Computed values

r2SCAN on r2SCAN+rVV10 geometries predicts that a surface Ir atom (bonded to 9 Ir, and to N of the adsorbate; 1.1 Å below the adsorbate-free surface's top heavy atom) beside reacted SiH3(NEt2) (split into C4H11NSi (on Ir and O), OH (with O from the slab, with no bond to the surface) and H (on Ir)) on Ir(111), with a quarter layer of O in fcc hollows (2×2) (coverage 0.98 per nm²) (remark: other products may be lower) has a ground-state QTAIM charge of Ir of 0.14 e and a final-state partial charge on Ir from Bader analysis, including the charge of the core hole of -0.02 e.
r2SCAN+rVV10 gives the reaction In* + 3 F* + 2 Hdmae(g) → In vacancy + InF(dmae)2(g) + 2 HF(g) (dmae = 2-dimethylaminoethoxide) at a top In atom (originally bonded to 3 O and 3 F) on fluorinated bixbyite In2O3(111), with 3.4 F per nm² (1.78 nm² cell) (remark: this method missed its lab check on which materials etch) an energy change of the overall reaction per etched atom of 5.26 eV.
DFT-r2SCAN gives Zn_Al–Ca_Al in aluminium nitride (global-minimum configuration found for each charge state) (remark: not checked against measurements) a (-1/0) acceptor level above the valence band of 0.51 eV, a rate of change with pressure of ET − EV for the (0/-1) level of 2 meV/GPa and a pressure dependence of the (0/-1) level depth below EC, d(EC − ET)/dP of 40 meV/GPa.
DFT-r2SCAN predicts that the F-43m AlSb host with beryllium incorporated at 1.56% of the aluminum lattice positions (2.7×10²⁰ cm⁻³) (periodically repeated neutral impurities, r2SCAN+rVV10 lattice of the pure host) (remark: not checked against measurements) has a mean stress-free linear lattice strain of -0.134 %, a linear lattice dilation per unit dopant density of -5.00 Å^3 and a theoretical bandgap shift caused solely by the dopants' lattice strain of -0.006 eV.
DD-r2SCAN predicts that Si_Al–Si_Al in theta-aluminum(III) oxide (space group C2/m) (global-minimum configuration found for each charge state) (remark: the pair may not be bound; not checked against measurements) has a lowest eigenvalue of the elastic dipole tensor in charge state +2, with the Fermi level at the VBM (positive for lattice expansion) of -9.5 eV, an intermediate principal component of the defect elastic dipole in charge state +2, Fermi energy at the valence-band maximum, positive for a defect that expands the host of -3.8 eV and a largest elastic dipole eigenvalue at charge +2, Fermi energy at the valence-band maximum (positive if the lattice expands) of -0.8 eV.
HISS gives interstitial H near the Si(001)/Si2N2O interface (1.0 Å from interface 1 into the Si, q = +1: bonded to 1 Si, q = -1: bonded to 1 Si) (remark: one site in one model; one charge is only metastable; includes a wider rearrangement of the stack; its depth differs with its charge; the same calculation in HSE06 missed its lab check) a +1/-1 CTL with respect to the VBM of Si of 2.40 eV.
PBEsol on r2SCAN+rVV10 geometries predicts that a T-phase (P4mm) PbZr0.5Ti0.5O3 (001) layer between two grounded Au (001) contacts (16 cation planes thick, ending in (Zr,Ti)O2 below and PbO above, ordered alloy, fcc Au strained to fit the film, abrupt single-domain model, at the top electrode) (remark: the same calculation in r2SCAN+rVV10 missed its lab check; sensitive to the k-mesh; includes any change in the interface's bonding) has an n-type Schottky barrier for P away from the electrode relative to P toward it of 1.33 eV.
r2SCAN+rVV10 predicts that tetragonal (P42/nmc) ZrO2 with Pr on 18.8% of the cation sites and compensating vacancies on 4.69% of the O sites (stress-free, one quasi-random Zr26Pr6O61 cell) (remark: the tetragonal cell is distorted, and is tetragonal only on average; nearer to cubic than to tetragonal) has an effective coordination number of Pr of 7.4, an average bond distance of Pr to its bonded neighbors of 2.419 Å, an effective coordination number of Zr of 6.6, an average bond distance of Zr to its bonded neighbors of 2.150 Å, an effective coordination number of O of 3.4 and an average bond distance of O to its bonded neighbors of 2.177 Å.
BEEF-vdW on rev-vdW-DF2 geometries gives an ordered monolayer of the amine C18H39N (R-NH2 → RNH2*, R = octadecyl) on pristine (0001) facet of Ti (molecules packed at 3.85 per nm², 2 to a cell) (remark: this kind of calculation missed its lab check; r2SCAN+rVV10's magnetism here may be an artefact; such changes were mostly too negative; without spin, though the layer may be magnetic) a WF shift vs. uncoated substrate of -2.38 eV.
r2SCAN+rVV10//rev-vdW-DF2 gives SiHCl3 adsorbed on Si-terminated MnP-type RhSi(011) (axes b < a < c) precovered with 12.6 Si per nm² (1.58 nm² cell) (remark: the same calculation in rev-vdW-DF2 missed its lab check on clean surfaces; the search may have missed a lower arrangement of the layer) an adsorption energy ΔE_ads (exothermic negative) of -0.45 eV.
r2SCAN with HSE06 band edges gives As_i in ordered In0.5Al0.5P (space group P-4m2) (remark: a lower state may be missing; a charge may not be stable; a further charge may be stable) a q_max (stable charge states) of 3 e.
PBEsol on rescaled r2SCAN geometries predicts that an extra Ar atom in amorphous Ti37Al27C36 (in one cell, at the highest saddle of the easiest endless path, with nearby atoms Al 2.55, Al 2.60, Al 2.65, Al 2.85, Al 3.07, Al 3.11, Al 3.22, Ti 3.45, Ti 3.56 Å away, without zero-point energy) (remark: not checked against measurements; a site's energy may be too low, if the glass itself settled; a most stable site has a host atom moved to another place, and a lower one may have been missed; for H in metallic glasses such barriers are mostly above the measured ones; a learned potential made the glass) has a diffusivity activation energy (Ea) of 2.70 eV.
B2GP-PLYP-D3(BJ)//ωB97X-D3(BJ) predicts that gaseous Sc(iPr)Cl2 (name: dichloro(isopropyl)scandium) (remark: not checked against measurements) has a vertical ionization potential of 8.73 eV, a first adiabatic ionization energy (cation relaxes to a rearranged structure) of 7.94 eV, an electron affinity (vertical) of 0.62 eV, an adiabatic EA (anion rearranges during geometry optimization) of 1.10 eV and a vertical detachment energy of the isomerized anion of 1.50 eV.
PBEsol on HSE06 geometries gives O_N–B_Si in disilicon dinitride oxide (space group Cmc21) (charge +1, spin 1/2, about C1 symmetry, nucleus: Si with 1 O at 1.60 Å and 3 N at 1.69 to 1.82 Å, 1.82 Å from the atom with the most spin) (remark: the isotropic part lacks core polarization) an A_iso(²⁹Si) of 14.6 MHz and a b(²⁹Si) (A∥ = a + 2b) of 0.14 MHz.
r2SCAN+rVV10 predicts that Ti-substituted Zn0.67Mg0.33O in the rocksalt structure (cation-site occupancy: 4.17% Ti, 4.17% compensating vacancies) (stress-free, Zn28Mg16Ti2O48 SQS supercell, one configuration) (remark: this method missed its lab check) has a total energy difference with respect to the wurtzite phase of -37.4 meV per formula unit.
DFT-r2SCAN gives Li_i–Au_Si in elemental silicon (net magnetization 1 μB (q = -1), 0 μB (q = -2)) (remark: one charge would lose its carrier to a band; such barriers missed their lab check, and real ones can be far lower) a Marcus activation energy for electron capture by the defect in charge state -1 of 0.16 eV.